{"compound": "TiVCN", "space_group": "#129", "method": "r²SCAN", "incompressibility [GPa]": 284}
{"compound": "LaYCdSe4", "space_group": "#74", "method": "r²SCAN+rVV10", "ρ [g/cm³]": 5.15, "E_compound − E_competing phases [meV/atom]": 83, "cohesive energy [eV/atom]": 4.72}
{"compound": "KLaCo3Ge3", "space_group": "#129", "method": "PBEsol", "calculated band gap [eV]": 0.00}
{"compound": "Cs3Sc6S10", "space_group": "#6", "method": "r²SCAN+rVV10", "shear modulus μ [GPa]": 25, "E [GPa]": 62}
{"compound": "ordered IrSbTe0.5S0.5", "space_group": "#4", "method": "r²SCAN+rVV10", "average volume per atom [Å^3/atom]": 20.4}
{"compound": "MgSn(CO3)2", "space_group": "R-3", "method": "r²SCAN+U, scaled to measurement", "photoluminescence (PL) emission energy of divalent manganese from r2SCAN with a Hubbard U correction [eV]": 1.78}
{"compound": "KNi12Be8CdAs4", "space_group": "#47", "method": "r²SCAN", "calculated band gap [eV]": 0.00}
{"compound": "GaNb2O5", "space_group": "#11", "method": "r²SCAN", "ΔHf [eV/atom]": -2.39}